formula; space group; system; method; work function [eV]
BaPSe₃; P2₁/c, #14; (010) surface plane, 16.3 Å film; PW91; 4.45